DFT results

| Formula | Space group | Method | Net moment [μB/atom] |
|---|---|---|---|
| orthorhombic Ga2Mg3Y | Immm | DFT (r2SCAN) | 0.0 |
| orthorhombic In3Ni4Ca2 | Cmce | DFT (r2SCAN) | 0.0 |
| hexagonal Ti3Mg2O8 | P63mc | r2SCAN+U | 0.0 |
| Y2GaGe2 | Immm | optB86b-vdW | 0.0 |
| rhombohedral Nb2Ti2C3 | R-3m | DFT-PBEsol | 0.0 |
| rhombohedral GeSe | R3m | DFT (r2SCAN) | 0.0 |
| trigonal Cu2PtMg3 | P-3m1 | DFT (r2SCAN) | 0.0 |
| monoclinic AlFeNa2Si4O12 | C2 | r2SCAN+U | 0.0 |